Simulation summary

dried amorphous SiO2, with strained, exposed Si and 1.4 free OH per nm², PCl3 adsorbed, 1.45 nm² cell by transition-state theory on ωB97M-V//r²SCAN+rVV10 (remark: not checked against measurements; one patch of a glass that a learned potential made; the slab has a lower form) → molecular desorption activation energy from the local Arrhenius slope at 250 °C 0.55 eV, log10[k_des,mol (s⁻¹)] at 150 °C 9.5, log10[k_des,mol (s⁻¹)] at 250 °C 10.7, log10[k_des,mol (s⁻¹)] at 350 °C 11.6, log10[k_des,mol (s⁻¹)] at 450 °C 12.2